InGaZnO4 with an amorphous structure, Ga atom (bonded to 5 O; 3.92 Å from the defect) at an O vacancy holding one H (charge -1; as H on metal; the missing O was bonded to 2 Ga and 1 Zn; nearest metals Ga at 1.6 Å, Zn at 1.6 Å, Ga at 1.9 Å, Zn at 3.6 Å and Ga at 3.8 Å) | r2SCAN (remark: such values missed their lab check; a learned potential made the glass; metals trap two of the electrons, and in HSE06 such forms are almost never as stable as charge +1; includes a lasting rearrangement of the glass) | NQCC C_Q for Ga-71 -16.1 MHz | quadrupole asymmetry parameter η 0.45